TiMnGa2 [P4/mmm]
functional: r2SCAN meta-GGA
Ti 3d PDOS per atom integrated over occupied states: 3.0
DOS-weighted average of E − E<sub>F</sub> over occupied Ti 3d states: -1.55 eV
Mn 3d PDOS per atom integrated over occupied states: 5.7
DOS-weighted average of E − E<sub>F</sub> over occupied Mn 3d states: -2.62 eV
Ga 4s PDOS per atom integrated over occupied states: 1.1
DOS-weighted average of E − E<sub>F</sub> over occupied Ga 4s states: -7.18 eV

V2W4Mo3 [P-3m1]
functional: r2SCAN meta-GGA
V 3d PDOS per atom integrated over occupied states: 3.9
DOS-weighted average of E − E<sub>F</sub> over occupied V 3d states: -1.84 eV
W 5d PDOS per atom integrated over occupied states: 4.9
DOS-weighted average of E − E<sub>F</sub> over occupied W 5d states: -2.66 eV
Mo 4d PDOS per atom integrated over occupied states: 5.2
DOS-weighted average of E − E<sub>F</sub> over occupied Mo 4d states: -2.86 eV

Cs13Rb [R-3]
functional: r2SCAN meta-GGA
Cs 5p PDOS per atom integrated over occupied states: 6.0
DOS-weighted average of E − E<sub>F</sub> over occupied Cs 5p states: -11.27 eV
Rb 4p PDOS per atom integrated over occupied states: 6.0
DOS-weighted average of E − E<sub>F</sub> over occupied Rb 4p states: -13.65 eV

Zr<sub>4</sub>Ge<sub>3</sub>Si [Pm, No. 6]
functional: r2SCAN meta-GGA
Zr 4d PDOS per atom integrated over occupied states: 3.2
DOS-weighted average of E − E<sub>F</sub> over occupied Zr 4d states: -2.36 eV
Ge 4s PDOS per atom integrated over occupied states: 1.3
DOS-weighted average of E − E<sub>F</sub> over occupied Ge 4s states: -9.55 eV
Ge 4p PDOS per atom integrated over occupied states: 2.9
DOS-weighted average of E − E<sub>F</sub> over occupied Ge 4p states: -3.64 eV

Pb<sub>4</sub>MgTiNb<sub>2</sub>O<sub>12</sub> [Pmm2, No. 25]
functional: r2SCAN meta-GGA
Nb 4d PDOS per atom integrated over occupied states: 2.5
occupied Nb 4d band centre relative to the VBM: -4.04 eV
O 2p PDOS per atom integrated over occupied states: 4.9
occupied O 2p band centre relative to the VBM: -2.55 eV

Tl2LaCeS4 [P2/m]
functional: r2SCAN+rVV10
Ce 5d PDOS per atom integrated over occupied states: 1.7
Ce 4f PDOS per atom integrated over occupied states: 1.2
occupied Ce 4f band centre relative to the VBM: -0.30 eV
S 3p PDOS per atom integrated over occupied states: 4.6
occupied S 3p band centre relative to the VBM: -3.10 eV

Ca<sub>2</sub>YGaO [P4/mmm, No. 123]
functional: r2SCAN meta-GGA
O 2p PDOS per atom integrated over occupied states: 5.2
DOS-weighted average of E − E<sub>F</sub> over occupied O 2p states: -5.82 eV

C<sub>10</sub>H<sub>16</sub>I<sub>2</sub>N<sub>2</sub>O<sub>2</sub> [P2<sub>1</sub>/c, No. 14]
functional: r2SCAN+rVV10
C 2p PDOS per atom integrated over occupied states: 2.8
occupied C 2p band centre relative to the VBM: -5.26 eV
H 1s PDOS per atom integrated over occupied states: 0.5
occupied H 1s band centre relative to the VBM: -7.17 eV
O 2p PDOS per atom integrated over occupied states: 5.0
occupied O 2p band centre relative to the VBM: -5.24 eV